First-principles data

Pb4S2SeTe (I-4m2), at 1.5 GPa; DFT (r2SCAN); calculated minimum vertical band gap 0.325 eV
Zr4CuZn (P4/mmm); r²SCAN+SOC; average DOS within approximately ±0.2 eV of the Fermi level 0.813 states/eV per atom
titanite-type CaGe2O5 (C2/c); HISS; calculated E_gap 5.7 eV
NbNi6Ga (P4/mmm); hybrid DFT (HSE06); average DOS within approximately ±0.2 eV of the Fermi level 0.142 states/eV per atom